{"compound": "trigonal Sn3S4Se2", "space_group": "P3m1", "method": "PBEsol+SOC", "orientationally averaged effective hole mass (harmonic average) [m0]": 0.490}